Simulation summary

Rb2Ca2SbBi (P4mm, No. 99), uniaxial strain ε = +3% along [100] | r2SCAN+D4 | cell volume per atom 42.4 Å^3/atom
Ag3Ti2 (C2/m, No. 12) | r2SCAN+rVV10 | cell volume per atom 16.9 Å^3/atom
CoFBr (P2_1/m, No. 11) | rVV10 | cell volume per atom 17.9 Å^3/atom
In2Al3N4As (R3m) | BLYP | cell volume per atom 16.2 Å^3/atom
Ag3Ru3Mo2 (Amm2, No. 38) | MACE-MPA-0 (machine-learned potential) | cell volume per atom 15.7 Å^3/atom
PtAg3 (C2/m) | r2SCAN | cell volume per atom 16.6 Å^3/atom
CdMgSSe (Pmm2, No. 25), under 0.5 GPa | vdW-DF-cx | cell volume per atom 25.8 Å^3/atom
HfTl2Br6 (C2/m, No. 12) | PBEsol | cell volume per atom 31.5 Å^3/atom
BiAg3S4 (I-42m, No. 121) | r2SCAN+SOC | cell volume per atom 24.9 Å^3/atom
GaInCuAuTe4 (I-4, No. 82) | r2SCAN+rVV10+SOC | cell volume per atom 29.6 Å^3/atom
Cu2AgSbTe4 (I-42m, No. 121), under 4 GPa | r2SCAN+SOC | cell volume per atom 27.6 Å^3/atom
GaAu2Ca2 (C2/m, No. 12) | PBEsol | cell volume per atom 22.5 Å^3/atom
Pd2Sc3Mg (P4/mmm, No. 123) | HISS | cell volume per atom 19.7 Å^3/atom
AlGa2 (C2/m, No. 12) | r2SCAN | cell volume per atom 17.1 Å^3/atom
PdTiZr (P4/nmm, No. 129), ε_biax = +0.8% in the (001) plane | r2SCAN | cell volume per atom 18.1 Å^3/atom
Al3Ag2La (P6/mmm, No. 191) | LDA | cell volume per atom 18.8 Å^3/atom